DFT results

r2SCAN+rVV10 run on wurtzite Al0.83Sc0.17N alloyed with Gd at 8.33% of the cation sites, fully relaxed, single Al36Sc8Gd4N48 SQS (remark: not checked against measurements) finished: lattice parameter a = 3.247 Å, c lattice parameter = 5.049 Å
r2SCAN meta-GGA run on D024 Pt3Ti finished: lattice parameter a = 5.550 Å, unit-cell parameter c = 9.041 Å [measured: a = 5.52, c = 9.019 Å (D0_24)]